Simulation summary

Zn5Ir6Al (Immm), +2% uniaxial strain along [100] | hybrid DFT (HSE06) | volume per atom: 13.7 Å³ per atom
tetragonal YbLa₂O₄I (P4/mmm), +1% (001) biaxial strain | PET-OMat-S (machine-learned potential) | volume per atom: 20.0 Å³ per atom
tetragonal CoNi₃Cu₄ intermetallic (P4̄m2) | DFT (LDA) | elastic stiffness constant C13: 192.3 GPa | elastic stiffness constant C33: 282.9 GPa | elastic stiffness constant C44: 127.8 GPa | max. atomic spin moment m_s: 1.468 Bohr magnetons | magnetocrystalline anisotropy per atom (positive favours an easy axis over an easy plane): -0.019 meV atom⁻¹ | MAE per unit volume (positive for easy-axis anisotropy): -0.285 MJ/m³
GeSi6C (Amm2), -0.75% uniaxial strain along [001] | DFT (r2SCAN) | calculated VBM–CBM gap: 0.00 eV
CsIF (I4/mmm) | EV93 | directionally averaged hole effective mass (harmonic mean): 1.705 m_e
monoclinic lanthanum tin lead oxide (La₄SnPbO₁₀) (P2/m), uniaxially strained by +1.5% along [010] | DFT (r2SCAN) | conduction-band effective mass: 0.46 m_e
rhombohedral Y₂TeS (R3̄m) | LDA (VWN) | density of electronic states g(E) within roughly 0.2 eV on either side of the Fermi level: 0.369 states/eV per atom | avg. Fermi velocity v_F: 3.812 10⁵ m/s
monoclinic manganese titanium sulfide (Mn₂TiS₄) (Cm), +1.6% (001) biaxial strain | DFT (r2SCAN) | distance from S to its farthest first-shell neighbor: 2.682 Å | strain perpendicular to the (001) plane: -1.144 %
cubic vanadium nitride (V₄N) (Pm3̄m), +0.5% (110) biaxial strain | DFT (LDA) | density of electronic states g(E) within roughly 0.2 eV on either side of the Fermi level: 1.201 states/eV per atom | energy difference ΔE with respect to the unstrained lattice: -0.025 meV atom⁻¹ | mean in-plane normal stress in the tension-positive convention: -0.159 GPa
hcp Mg (P63/mmc), +2% biaxial strain in the (0001) plane | PET-OMat-S (machine-learned potential) (remark: without LO-TO splitting) | highest optical phonon frequency at Γ: 247 1/cm; vs expt.: unstrained Mg (hcp, P63/mmc): highest zone-centre phonon 7.23 THz (290 K, Γ3+ mode, from force-constant fit to measured phonon data)
hexagonal Sc₃Ga intermetallic (P6₃/mmc) | rMS-RPBEl | volume per atom: 21.7 Å³ per atom
orthorhombic Nb₂CoRu₃ intermetallic (Cmmm) | DFT-PBEsol | volume per atom: 14.1 Å³ per atom
rhombohedral zirconium niobium oxide (ZrNbO₄) (R3̄m), uniaxially strained by +2% along [0001] | WC | density of electronic states g(E) within roughly 0.2 eV on either side of the Fermi level: 1.039 states/eV per atom
trigonal Ti₅Ru₇ intermetallic (P3̄m1) | DFT-PBEsol | density of electronic states g(E) within roughly 0.4 eV on either side of the Fermi level: 1.110 states/eV per atom
monoclinic Mg₃Pb₃Cu₄In₄ intermetallic (Cm), Cm atomic arrangement with 38% mixed pairs | DFT (LDA) | density of electronic states g(E) within roughly 0.4 eV on either side of the Fermi level: 0.347 states/eV per atom
orthorhombic NbAu₃ intermetallic (Pmmn) | optB88-vdW | heat of formation: -0.10 eV per atom
tetragonal SrAg₄ intermetallic (I4/mmm), +1.6% (100) biaxial strain | DFT-PBEsol | density of electronic states g(E) within roughly 0.2 eV on either side of the Fermi level: 0.385 states/eV per atom | energy difference ΔE with respect to the unstrained lattice: 0.811 meV atom⁻¹ | mean in-plane normal stress in the tension-positive convention: 0.274 GPa
Cs4SrCaMg2Bi4 (Ama2) | hybrid DFT (HSE06) | calculated VBM–CBM gap: 1.19 eV
orthorhombic lead magnesium zinc telluride (PbMg₂ZnTe₄) (Pmm2) | AM05 | calculated direct gap E_g,dir: 1.866 eV
tetragonal Ti₂FeIrCo₂Al₂ (P4̄m2) | DFT (r2SCAN) (remark: doubtful) | softest optical mode frequency at q = 0 (negative if unstable): 161.3 1/cm
tetragonal YAg₂Pb₂ intermetallic (I4/mmm) | HSE12s | density of electronic states g(E) within roughly 0.2 eV on either side of the Fermi level: 0.275 states/eV per atom
tetragonal Sr₃AsClBr₂ (P4/mmm) | DFT-PBEsol | average ε_∞: 4.886 | directionally averaged long-wavelength refractive index: 2.210
SnGe2SiSe8 (P-4) | PBEsol+D3 (remark: doubtful: it includes the strain energy of another functional's geometry) | heat of formation: -0.26 eV per atom
W2RuNi (P4/mmm) | DFT (LDA) | volume per atom: 13.5 Å³ per atom
tetragonal calcium gallium germanide (Ca₅Ga₄Ge) (P4/mmm) | DFT (LDA) | density of electronic states g(E) within roughly 0.2 eV on either side of the Fermi level: 0.453 states/eV per atom
HfSnTe4 (P-3m1), at 2 GPa | r²SCAN+D3(BJ) | volume per atom: 29.8 Å³ per atom
tetragonal Ru₄FeAl₃ intermetallic (P4/mmm), uniaxial ε_[001] = -2.25%, ε_⊥ = 0 | DFT-PBEsol | density of electronic states g(E) within roughly 0.4 eV on either side of the Fermi level: 0.643 states/eV per atom | max. atomic spin moment m_s: 2.399 Bohr magnetons | energy difference ΔE with respect to the unstrained lattice: 7.920 meV atom⁻¹ | uniaxial normal stress (compression negative): -8.774 GPa
monoclinic Pb₃CdSSe₃ (Cm) | MACE-MPA-0 (machine-learned potential) | volume per atom: 27.7 Å³ per atom
cubic WCo₇ intermetallic (Fm3̄m) | HSE12s (remark: doubtful) | volume per atom: 13.6 Å³ per atom
tetragonal Ca₃Ag₂Ga intermetallic (P4/mmm) | DFT-PBEsol | volume per atom: 23.9 Å³ per atom
tetragonal BaAu₂AlSn intermetallic (P4/nmm), pressurized to 0.5 GPa | DFT (r2SCAN) | relative volume change: -0.728 %
tetragonal yttrium indium gallium nitride (Y₂InGa₂N₅) (I4mm) | WC | calculated VBM–CBM gap: 0.38 eV